{"compound": "Ba2CaWS6", "space_group": "I4/m", "system": "(100) in-plane biaxial strain of +3%, no out-of-plane cell relaxation", "method": "vdW-DF2", "energy relative to the unstrained cell [meV/atom]": 17.51, "mean in-plane stress, positive in tension [GPa]": 3.204}